Simulation summary

According to r2SCAN, orthorhombic lutetium tantalum oxide Lu3TaO7 (space group No. 20) (remark: signs depend on the cell's orientation) has a piezoelectric matrix element d14 (strain-charge form) of -0.9 pC/N, a piezoelectric matrix element d25 (strain-charge form) of 0.1 pC/N and a piezoelectric matrix element d36 (strain-charge form) of -4.8 pC/N.